1. gaseous Fe(CO)3(NCMe), name: (acetonitrile)tricarbonyliron: ωB97M-V//ωB97X-D3(BJ) (remark: not checked against measurements; the double hybrid and the other functionals disagree) anion vertical detachment energy (the anion is rearranged) 2.18 eV
2. gaseous Fe(CO)3(OH2), name: aquatricarbonyliron: ωB97M-V//ωB97X-D3(BJ) (remark: not checked against measurements; unsure, as CCSD(T) disagrees; the double hybrid and the other functionals disagree; a ground state's spin is unsure) anion vertical detachment energy (the anion is in loosely held pieces) 2.31 eV
3. gaseous MnCp(CO)2(NH3), name: amminedicarbonyl(cyclopentadienyl)manganese: B2GP-PLYP-D3(BJ)//ωB97X-D3(BJ) (remark: not checked against measurements; spin-contaminated; an electronic state is unsure) anion vertical detachment energy (the anion is in loosely held pieces) 1.81 eV